Simulation summary

We ran PBEsol+DMFT on HfV3Ga2N2 (No. 156) and found that its maximum long-time d-shell magnetic moment in the paramagnetic phase is 0.482 μ_B and its maximum short-time (τ = 0) d-shell moment is 1.890 μ_B.

We ran PBEsol+DMFT on Ni substituting for Zn in zinc-blende ZnSe (F-43m) (6.25% Ni) and found that its maximum long-time d-shell magnetic moment in the paramagnetic phase is 0.860 μ_B and its maximum short-time (τ = 0) d-shell moment is 1.104 μ_B.